We ran PET-OMat-S (machine-learned potential) on La incorporated on the Ba sublattice (La$_{\mathrm{Ba}}$) in Ba$_3$Mg$_4$Zn$_4$ in I-42m, tetragonal (1 out of 9) and found that its substitution energy E$_{sub}$ is 0.2 eV.